Simulation summary

Compound & Symmetry & Case & Theory & Remark & Formation energy [eV per atom] \\
\hline
CeH2P2O6 & P-3m1 & sheet, 1 layer & r²SCAN+D3(BJ) & - & -2.2 \\
monoclinic Sc$_7$TiMo$_2$Al$_6$ & C2 & - & PET-OMAD-S (machine-learned potential) & - & -0.3 \\
cubic Fe$_{12}$Co$_3$Ni & Pm$\bar{3}$m & - & HSE06 & doubtful: it includes the strain energy of another functional's geometry & -0.1 \\
BaGa2Al4 & Cmmm & - & r2SCAN & - & -0.3 \\
triclinic KGeTe$_3$ & P$\bar{1}$ & - & HSE06 & - & -0.5 \\
rhombohedral TiV$_2$NiSi$_2$ & R$\bar{3}$m & - & PBEsol & - & -0.1 \\
tetragonal Ni$_2$HfGe$_2$ & P4/nmm & - & PBEsol & - & -0.5 \\
IrAu2Zn6 & C2/m & - & LDA & doubtful: it includes the strain energy of another functional's geometry & -0.2 \\
InGaSe2 & Pmma & - & PET-MAD-S 1.6+D3(BJ) (machine-learned potential) & - & -0.7 \\
HfIn2 & I41/amd & - & r²SCAN+SOC & doubtful: it includes the strain energy of another functional's geometry & -0.2 \\
orthorhombic BaCu$_2$Te$_2$ & Pnma & - & LDA & doubtful: it includes the strain energy of another functional's geometry & -0.7 \\
orthorhombic Al$_3$B$_2$As$_5$ & Imm2 & - & r²SCAN+D3(BJ)+SOC & doubtful: it includes the strain energy of another functional's geometry & -0.2 \\
trigonal SnGe$_{14}$Si & P3m1 & - & PBEsol & - & 0.0 \\
rhombohedral CuPtF$_6$ & R$\bar{3}$ & - & PBEsol & - & -1.4 \\
monoclinic KSnFBr$_2$ & P2$_1$/m & - & SCAN & doubtful: it includes the strain energy of another functional's geometry & -1.9 \\
monoclinic Pb$_2$Sn$_2$SeTe$_3$ & C2/m & - & LDA & doubtful: it includes the strain energy of another functional's geometry & -0.4 \\